DFT results

When an O vacancy with added N near the interface of amorphous HfO2 on amorphous InGaZn4O7 (1.8 Å into the amorphous InGaZn4O7 from interface 1) is calculated with HSE06 hybrid DFT (remark: one site in one model; shallow levels aren't counted; the defect moves or rebonds away from this site; includes a wider rearrangement of the stack; a more oxidized form may be more stable), the lowest-formation-energy charge state with the Fermi level at the valence band edge of amorphous InGaZn₄O₇ is 5 e.